DFT results

Formula & Symmetry & Theory & Volume [Å³ per atom] \\
\hline
HfPtCu & Cmcm, #63 & r²SCAN & 16 \\